Calculated properties

a Si dangling bond (backed by two Si and one O) near the interface of HfSiO4 on Si(001) (0.7 Å into the Si from interface 1, the upper (001) face of Si against HfSiO4, total charge +1, reaction: Si-H + H on an anion → bare Si + H2) was studied in HISS + transition-state theory with a kT/h prefactor (remark: one path at one site in one model; the same calculation in HSE06 missed its lab check), where its log10(k_reverse [s⁻¹]) at 125 °C, incl. ZPE equals 10.9 and its log10(k_reverse [s⁻¹]) at 400 °C, incl. ZPE equals 11.9. a near-interface Ge dangling bond with two Si and one Ge back-bonds at SiO₂ on strain-relaxed Si₀.₅Ge₀.₅(001) (0.5 Å into the Si0.5Ge0.5 from interface 2, total charge 0, reaction: Ge• + NH3 → Ge-NH2 + H) was studied in HISS + transition-state theory with a kT/h prefactor (remark: one path at one site in one model; the bonds that change differ from those named; the released atom ends up bonded, not free; not checked against measurements), where its log10(k_reverse [s⁻¹]) at 125 °C, incl. ZPE equals 6.2 and its log10(k_reverse [s⁻¹]) at 400 °C, incl. ZPE equals 9.1. Within HISS + transition-state theory with a kT/h prefactor, a Si dangling bond (backed by three Si) near the interface of SiO2 on Si(001) (model 3) (0.8 Å into the Si from interface 2, total charge 0, reaction: Si• + HCl → Si-Cl + H) (remark: one path at one site in one model; the released atom ends up bonded, not free; may include a change elsewhere in the stack; not checked against measurements) is found to have a log10(k_reverse [s⁻¹]) at 125 °C, incl. ZPE of -1.2 and a log10(k_reverse [s⁻¹]) at 400 °C, incl. ZPE of 4.8.